Computed values

Formula	Space group	Functional	Result
monoclinic Cs<sub>2</sub>Rb<sub>3</sub>InCl<sub>6</sub>	C2/m, no. 12	r²SCAN+rVV10	energy separation ΔE to the next valence band 1.31 eV
orthorhombic MoB<sub>2</sub>O<sub>6</sub>	Ibam, no. 72	r2SCAN meta-GGA	stiffness coefficient c<sub>11</sub> 129 GPa; stiffness coefficient c<sub>12</sub> 6.2 GPa; stiffness coefficient c<sub>13</sub> 10.2 GPa; stiffness coefficient c<sub>22</sub> 126 GPa; stiffness coefficient c<sub>23</sub> 55.3 GPa; stiffness coefficient c<sub>33</sub> 188 GPa